Computed values

Calculations on NaO (Immm) (-3.6% biaxial strain in the (010) plane, other dimensions held) with PET-MAD-S 1.6+D3(BJ) (machine-learned potential) yield an elastic strain energy of 14.47 meV/atom and a mean in-plane stress (negative in compression) of -5.543 GPa.